Calculated properties

DFT (PBEsol) gives TiGeO₄ (F4̄3m) (at 6 GPa) a computed E_g (direct) of 4.799 eV. DFT (PBEsol) predicts that cubic TaPb₂ScO₆ (Fm3̄m) has a V/N of 13.3 Å^3/atom.